Calculated properties

* Pb3CdSnS5 (R3m, rhombohedral), (11-20) surface plane, 6.1 Å thick: r²SCAN ionization energy 4.52 eV
* FePd2Cu (P4/mmm, tetragonal), (110) surface plane, 5.8 Å thick: r²SCAN surface energy 1.78 J/m2